First-principles data

- hexagonal La2O3, Y–Ge defect pair (Y_{La}–Ge_{La}), q = -3: r²SCAN (remark: such values missed their lab check, which had only other elements) initial-state La 3d core-level binding energy shift relative to the pristine crystal for an atom 2.9 Å from the defect center -0.19 eV, initial-state La 3d core-level binding energy shift relative to the pristine crystal for an atom 3.1 Å from the defect center -0.53 eV, initial-state La 3d core-level binding energy shift relative to the pristine crystal for an atom 4.5 Å from the defect center -0.67 eV, initial-state La 3d core-level binding energy shift relative to the pristine crystal for an atom 4.6 Å from the defect center -0.56 eV, initial-state La 3d core-level binding energy shift relative to the pristine crystal for an atom 4.9 Å from the defect center -0.01 eV, initial-state La 3d core-level binding energy shift relative to the pristine crystal for an atom 5.0 Å from the defect center -0.40 eV